Computed values

crystal  space group  case  theory  Br vacancy migration barrier along the lowest-energy path (HSE06) [eV]
tetragonal bismuth(III) oxybromide  P4/nmm  ion: Br, by: vacancy, directions: 1  a search for hops corrected in HSE06 (with a learned potential, which alone relaxed some or all structures)  0.82